First-principles data

crystal  case  functional  remark  result
HfO2:Si (Pca2₁, Si on 6.25% of cation sites)  (001) film, +1% biaxial strain, Hf30Si2O64 SQS cell, homogeneous polarization switching via the tetragonal phase  r²SCAN+rVV10  this method missed its lab check; the polar phase is strongly distorted; the tetragonal structure is distorted; real films switch at far lower fields  Ec (intrinsic, max. path slope, forward) 10.6 MV/cm; intrinsic Ec from the steepest slope of the path (backward) 20.0 MV/cm
the gas-phase dissociation SiH2(OEt) → SiH(OEt) + H  -  CCSD(T)//ωB97X-D3(BJ)  not checked against measurements  energy required to break the bond at T = 0 K 2.28 eV
fluorinated (-111) facet of m-HfO2 (θ_F = 18.3 nm⁻²)  surface F atom (bonded to 2 Hf; 3.0 Å below the adsorbate-free surface's top heavy atom) beside intact adsorbed acetylacetone (enol), adsorbate coverage of 0.76 per nm²  r²SCAN+rVV10  the surface is metastable, as it has a lower form; a bond of the surface opens  smallest bonded F–Hf distance 2.06 Å; length of the longest fluorine–hafnium bond 2.08 Å
H_i close to the Si(110)–SiO2 boundary  depth 3.4 Å in Si (interface 2), bonded to 2 Si in charge state +1 and to 1 Si in charge state -1  DFT (r2SCAN)  one site in one model; its depth differs with its charge; the same calculation in HSE06 missed its lab check  effective correlation energy U_eff at charge state 0 0.15 eV